silicon impurity at a Σ13 (431)/[-111] symmetric tilt grain boundary in face-centered cubic copper, areal solute density 1.02 atoms/nm² | DFT-PBEsol (remark: the same calculation in r2SCAN missed its lab check) | minimum segregation energy over all sites, relative to the most stable bulk Cu site (negative if bound) -0.36 eV